ordered Mg0.4Hg0.6Te (space group I-4m2, No. 119); DFT-PBEsol; calculated energy band gap: 0.28 eV
ordered Mg0.4Hg0.6S0.8Se0.2 (space group Imm2, No. 44); DFT-PBEsol; calculated energy band gap: 0.52 eV
NV2 (space group P42/mnm, No. 136); DFT-HSE06; calculated energy band gap: 0.00 eV
Cu2CdGeSe2Te2 (space group P1), P1 order with 50% unlike pairs; OFR2; calculated energy band gap: 0.00 eV
NPb2SbZn (space group P21/m, No. 11); N12-SX; calculated energy band gap: 0.00 eV
ordered Mg0.5Zn0.5S (space group Pmc21, No. 26), -1.2% axial strain in the [010] direction; DFT-HSE06; calculated energy band gap: 3.83 eV
Ag2GaPd4Zn (space group P4/mmm, No. 123); DFT-PBEsol; calculated energy band gap: 0.00 eV
S4Te2Zr3 (space group P3m1, No. 156); HSE06+D3(BJ); calculated energy band gap: 0.00 eV
ordered CsPbI0.75Cl2.25 (space group Pm, No. 6), +1% (100) biaxial strain; DFT-HSE06; calculated energy band gap: 3.46 eV
AgO8P2Rh (space group C2/m, No. 12); PBEsol+DMFT; calculated energy band gap: 0.00 eV
NbPd4Ti (space group C2/m, No. 12); DFT (LDA); calculated energy band gap: 0.00 eV
hexagonal O3W (space group P6/mmm, No. 191), -1% (11-20) biaxial strain; DFT-HSE06; calculated energy band gap: 1.74 eV [experiment: O3W (hexagonal, P6/mmm): optical gap 3.17 eV (nanostructure, hydrothermal nanosheet film grown with 20% ethanol, UV-Vis Tauc plot)]
ordered Tl2Cd0.5Hg0.5SiSe4 (space group P-42m, No. 111), at the lattice parameters of Tl4CdHgSi2Te8; SOGGA11-X; calculated energy band gap: 3.18 eV
CuO4SnZn2 (space group Imm2, No. 44), 8 GPa; TASK; calculated energy band gap: 0.00 eV
Ca2IrZnC (space group P4/mmm), at 15 GPa; DFT-HSE06; calculated energy band gap: 0.00 eV
Co4FeMn5 (space group P4/mmm, No. 123); DFT-PBEsol; calculated energy band gap: 0.00 eV